Simulation summary

According to r2SCAN+SOC, substitutional Rh on the Ru site (Rh_Ru) in B2 TiRu (1 in 16) has a DOS within ~0.4 eV of E_F of 0.328 states/eV per atom.

At the HSE level, substitutional Cu on the Mg site (Cu_Mg) in MgZnS2 in P3m1 (1 in 9) shows a total spin moment per cell of 1 Bohr magnetons.

At the GGA-PBEsol level, the neutral Hf vacancy (V_Hf) in HfZr3N in Pm-3m (40-atom cell, from the pure elements) (remark: doubtful) shows a defect formation enthalpy ΔH_f of 2.21 eV.

At the MACE-MPA-0 (machine-learned potential) level, Cd2ZrO4 in P4322 shows a bulk modulus B_0 of 123 GPa.

At the r²SCAN level, substitutional Zr on the Bi site (Zr_Bi) in Ba2BiNbO6 in C2/c (1 in 4) shows a total spin moment per cell of 1 Bohr magnetons and a largest local spin magnetic moment μ_spin of 0.383 Bohr magnetons.

At the HSE level, the (100) facet of Sr2MnO3F in P4/nmm (5.7 Å film) (remark: not the ground state) shows an ionization potential of 3.44 eV.

According to PET-OMAD-S (machine-learned potential), CdHgSSe in Pmn21 has a lowest optical phonon frequency at Γ (imaginary shown as negative) of 20.41 cm-1.

According to HSE, SrPdF6 in R-3m has a ΔH_f of -2.42 eV/atom.

At the r²SCAN level, Lu2Rh5B4 in Fmmm shows an atomic volume of 13.2 A^3/atom.

According to PBEsol+U, the (001) facet of chromium(II) bromide in P42/mnm (3.7 Å film) has an ionization potential of 6.20 eV.

According to r²SCAN, a neutral Fe-on-Ge antisite (Fe_Ge) in HfFeGe in P4/nmm (24-atom cell) has a DOS within ~0.4 eV of E_F of 0.675 states/eV per atom, a spin polarization near E_F of -34.26 %, a total spin moment per cell of 19.16 Bohr magnetons and a largest local spin magnetic moment μ_spin of 2.538 Bohr magnetons.

At the SOGGA11 level, a neutral Mg-on-Sc antisite (Mg_Sc) (site 2 of 2) in MgSc4Ag5 in P4/mmm (40-atom cell, from the pure elements) (remark: doubtful: it includes the strain energy of another functional's geometry) shows a defect formation enthalpy ΔH_f of 0.03 eV.

At the LDA level, the (101) surface of Mg2Pd3Zn in P4/mmm (11.4 Å film) (remark: doubtful: it includes the strain energy of another functional's geometry) shows a specific surface energy of 1.96 J/m2.

At the r²SCAN level, substitutional vanadium on the Nb site (site 2 of 5) in Nb14MoIn in P4/mmm (1 in 28) shows a ΔE_sub of 0.40 eV.

According to optB88-vdW, Sb substituting for Se in KBiSeTe in R3m (1 in 7) (remark: doubtful: the moment doesn't fit the electron count, so bands are partly filled on this k-mesh) has a total spin moment per cell of 0.690 Bohr magnetons and a largest local spin magnetic moment μ_spin of 0.117 Bohr magnetons.

At the r²SCAN level, In6GaP5As2 in Cm shows a unit cell dimension a of 7.225 Å, a cell parameter along the b axis of 4.172 Å and a c of 24.02 Å.